* Ti-doped InP (F-43m, 6.1×10²⁰ cm⁻³, 3.12% of In sites substituted), periodic charge-neutral dopants, lattice of the undoped crystal from vdW-corrected r2SCAN (rVV10), site point group -42m, no spin-orbit coupling: TASK on r²SCAN geometries (remark: not checked against measurements; another form is close in energy, and other methods may prefer it) mean energy of the second-lowest minority-spin Ti d level in the conduction band (above the valence band edge) 2.79 eV, bottom of the second-lowest minority-spin Ti d level in the conduction band (above the valence band edge) 2.53 eV, top of the second-lowest minority-spin Ti d level in the conduction band (above the valence band edge) 3.08 eV, filling of the second-lowest minority-spin Ti d level in the conduction band 0.0 %, share on Ti of the second-lowest minority-spin Ti d level in the conduction band 44 %